DFT results

Hf3Zn2In in P4/mmm, no. 123, +1% uniaxial strain along [001] | PET-OMat-S (machine-learned potential) | volume 19 Å³/atom
Sr3PbO4 in Amm2, no. 38, +3% biaxial strain in the (100) plane | DFT-PBEsol (remark: without LO-TO splitting) | highest zone-center phonon 297 cm-1
LiNbO3-type ZnTiO3, -3% biaxial strain in the (0001) plane | DFT-PBEsol | energy relative to the unstrained cell 22.50 meV/atom | mean in-plane stress, positive in tension -11.97 GPa
GaAl2P2As in I-4m2, no. 119, +1.5% uniaxial strain along [110] | DFT-r2SCAN | lattice constant a 3.934 Å | lattice constant c 16.51 Å | density 3.387 g/cm³ | mean distance to the nearest neighbour 2.390 Å | shortest distance from P to its first shell of neighbours 2.379 Å | longest distance from P to its first shell of neighbours 2.385 Å
Cs2InGaSe4 in C2, no. 5 | DFT-HSE06 | volume 38 Å³/atom
Ba2Pt3 in P-3m1, no. 164 | DFT-HSE06 | formation energy -0.7 eV/atom
C15 TiCo2 | DFT-PBEsol | calculated band gap 0.0 eV
SrAgI2Br in C2, no. 5 | GW (G₀W₀@r2SCAN) | calculated smallest direct gap 4.619 eV